Simulation summary

Within PBEsol on HSE06 geometries, a pair made of a W substitutional on Hf and a Mg substitutional on Hf in HZO in Pc, monoclinic (polar orthorhombic phase, Hf and Zr in alternate (001) planes, charge +1, spin 1/2, about C1 symmetry, nucleus: O with 2 Zr at 2.04 to 2.12 Å and 1 Hf at 2.16 Å, 2.8 Å from the atom with the most spin) is found to have an isotropic part of the ¹⁷O hyperfine tensor of -3.94 MHz, a uniaxial hyperfine constant b of the oxygen-17 nucleus (A∥ = a + 2b) of -5.65 MHz, a ¹⁷O quadrupole coupling constant of 1.88 MHz and an atomic spin population (Voronoi partitioning) of 0.034 electrons.

Within PBEsol on HSE06 geometries, a pair made of a native O interstitial and a Zr substitutional on Hf in ferroelectric orthorhombic hafnium oxide (charge +1, spin 1/2, about C1 symmetry, nucleus: O with 1 O at 1.31 Å, 1 Zr at 2.16 Å and 2 Hf at 2.19 to 2.84 Å, part of the defect, 1.31 Å from the atom with the most spin) (remark: this charge is never the stable one; the electron may be partly the host's own) is found to have an isotropic part of the ¹⁷O hyperfine tensor of -12.6 MHz, a uniaxial hyperfine constant b of the oxygen-17 nucleus (A∥ = a + 2b) of -51.0 MHz, a ¹⁷O quadrupole coupling constant of -13.9 MHz and an atomic spin population (Voronoi partitioning) of 0.293 electrons.

N on O's site next to Zr on La's site in hexagonal La2O3 in P-3m1 (charge +3, spin 1/2, on the O site with 4 La at a mean 2.39 Å, about C1 symmetry, nucleus: O with 1 Zr at 2.14 Å and 4 La at 2.70 to 2.94 Å, 2.73 Å from the atom with the most spin) was studied in r²SCAN on HSE06 geometries (remark: in a test radical the isotropic part was over 25% off the all-electron value), where its isotropic part of the ¹⁷O hyperfine tensor equals -7.85 MHz and its uniaxial hyperfine constant b of the oxygen-17 nucleus (A∥ = a + 2b) equals -4.44 MHz.

A Rh substitutional on Al in sapphire (alumina) (charge +2, spin 1, about C1 symmetry, nucleus: O with 1 Rh at 1.84 Å and 3 Al at 1.93 to 2.11 Å, 1.84 Å from the atom with the most spin) was studied in DD-PBE0 on HSE06 geometries, where its isotropic part of the ¹⁷O hyperfine tensor equals -15.1 MHz, its uniaxial hyperfine constant b of the oxygen-17 nucleus (A∥ = a + 2b) equals -14.2 MHz, its ¹⁷O quadrupole coupling constant equals -3.44 MHz and its atomic spin population (Voronoi partitioning) equals 0.304 electrons.

A pair made of a Zr substitutional on Y and a F substitutional on O in cubic yttrium oxide (charge -1, spin 1/2, on the Y site with 6 O at a mean 2.28 Å, about C1 symmetry, nucleus: O with 4 Y at 2.22 to 2.30 Å, 4.07 Å from the atom with the most spin) was studied in r²SCAN on HSE06 geometries (remark: in a test radical the isotropic part was over 25% off the all-electron value), where its isotropic part of the ¹⁷O hyperfine tensor equals -19.3 MHz and its uniaxial hyperfine constant b of the oxygen-17 nucleus (A∥ = a + 2b) equals -4.14 MHz.

Within r²SCAN on HSE06 geometries, As on Ge's site next to N on O's site in rutile GeO2 in P42/mnm (charge +1, spin 1/2, about Cs symmetry, nucleus: O with 3 Ge at 1.87 to 1.92 Å, 2.68 Å from the atom with the most spin, mean of 2 alike) (remark: in a test radical the isotropic part was over 25% off the all-electron value) is found to have an isotropic part of the ¹⁷O hyperfine tensor of -1.92 MHz and a uniaxial hyperfine constant b of the oxygen-17 nucleus (A∥ = a + 2b) of -3.08 MHz.

Within HSE06, Re on Ti's site in tetragonal SrTiO3 in I4/mcm (charge +2, spin 1/2, about C1 symmetry, nucleus: O with 1 Re at 1.95 Å, 1 Ti at 2.02 Å and 2 Sr at 2.72 to 2.74 Å, 1.95 Å from the atom with the most spin) (remark: some of the distortion may be the host's own) is found to have an isotropic part of the ¹⁷O hyperfine tensor of -2.84 MHz, a uniaxial hyperfine constant b of the oxygen-17 nucleus (A∥ = a + 2b) of -11.0 MHz, a ¹⁷O quadrupole coupling constant of -3.04 MHz, a nuclear quadrupole coupling asymmetry η of 0.47, an atomic spin population (Voronoi partitioning) of 0.070 electrons and a N$_s$↑ − N$_s$↓ in the atom's PAW sphere of 0.001 electrons.

Al on Ga's site next to Be on Ga's site in beta-Ga2O3 in C2/m (charge 0, spin 1/2, on the Ga site with 4 O at a mean 1.84 Å and the Ga site with 6 O at a mean 2.00 Å, about C1 symmetry, nucleus: O with 1 Be at 1.60 Å and 2 Ga at 1.83 to 1.94 Å, 2.7 Å from the atom with the most spin, the higher in isotropic coupling's size of 2 such) was studied in PBEsol on HSE06 geometries, where its isotropic part of the ¹⁷O hyperfine tensor equals -3.93 MHz, its uniaxial hyperfine constant b of the oxygen-17 nucleus (A∥ = a + 2b) equals -11.7 MHz, its ¹⁷O quadrupole coupling constant equals 4.49 MHz and its atomic spin population (Voronoi partitioning) equals 0.074 electrons.

A Sc substitutional on Ti in anatase (titanium dioxide) (charge 0, spin 1/2, about C2v symmetry, nucleus: O with 3 Ti at 1.92 to 2.00 Å, 2.69 Å from the atom with the most spin, mean of 4 alike) was studied in r²SCAN on HSE06 geometries (remark: a lower, rearranged state exists; in a test radical the isotropic part was over 25% off the all-electron value), where its isotropic part of the ¹⁷O hyperfine tensor equals -11.8 MHz and its uniaxial hyperfine constant b of the oxygen-17 nucleus (A∥ = a + 2b) equals -8.55 MHz.

Within r²SCAN on HSE06 geometries, a S substitutional on O in monoclinic zirconia in P2$_1$/c, monoclinic (charge +3, spin 1/2, on the O site with 3 Zr at a mean 2.09 Å, about C1 symmetry, nucleus: O with 4 Zr at 2.12 to 2.31 Å, 2.89 Å from the atom with the most spin) (remark: this charge is never the stable one; in a test radical the isotropic part was over 25% off the all-electron value) is found to have an isotropic part of the ¹⁷O hyperfine tensor of -6.91 MHz and a uniaxial hyperfine constant b of the oxygen-17 nucleus (A∥ = a + 2b) of -4.04 MHz.

A P substitutional on Si in zirconium silicate in I4$_1$/amd, tetragonal (charge 0, spin 1/2, about Cs symmetry, nucleus: O with 1 Si at 1.63 Å and 2 Zr at 2.09 to 2.33 Å, 2.33 Å from the atom with the most spin) was studied in DD-PBE0 on HSE06 geometries (remark: this charge is never the stable one), where its isotropic part of the ¹⁷O hyperfine tensor equals 1.32 MHz, its uniaxial hyperfine constant b of the oxygen-17 nucleus (A∥ = a + 2b) equals -0.66 MHz, its ¹⁷O quadrupole coupling constant equals -3.12 MHz and its atomic spin population (Voronoi partitioning) equals 0.010 electrons.

Within DD-PBE0 on HSE06 geometries, a pair made of Cu at an interstitial site and a Sn substitutional on Si in alpha-quartz silica (charge +2, spin 1/2, about C1 symmetry, nucleus: O with 1 Si at 1.67 Å, 1 Sn at 1.97 Å and 1 Cu at 2.09 Å, 2.09 Å from the atom with the most spin) is found to have an isotropic part of the ¹⁷O hyperfine tensor of -31.8 MHz, a uniaxial hyperfine constant b of the oxygen-17 nucleus (A∥ = a + 2b) of -6.45 MHz, a ¹⁷O quadrupole coupling constant of 5.43 MHz and an atomic spin population (Voronoi partitioning) of 0.031 electrons.

N on O's site next to interstitial H in MgO in Fm-3m (charge -1, spin 1/2, about Cs symmetry, nucleus: O with 1 H at 1.98 Å and 6 Mg at 2.05 to 2.19 Å, 1.98 Å from the atom with the most spin) was studied in PBEsol on HSE06 geometries (remark: this charge is never the stable one), where its isotropic part of the ¹⁷O hyperfine tensor equals -67.4 MHz, its uniaxial hyperfine constant b of the oxygen-17 nucleus (A∥ = a + 2b) equals -14.9 MHz, its ¹⁷O quadrupole coupling constant equals -0.20 MHz and its atomic spin population (Voronoi partitioning) equals 0.093 electrons.